{"formula": "a C dangling bond (backed by three Si) near the interface of SiO2 on the polar faces of 4H-SiC (model 3)", "case": "0.7 Å into the 4H-SiC from interface 2, the C face, (000-1), of 4H-SiC against SiO2, total charge +1, reaction: C-H → bare C + H in a nearby bond", "xc": "HISS", "remark": "one path at one site in one model; the bonds that change differ from those named; the products have a lower arrangement; the same calculation in HSE06 missed its lab check", "energy of the final state relative to the neutral passivated site alone and a hole at the valence edge of 4H-SiC [eV]": 2.24}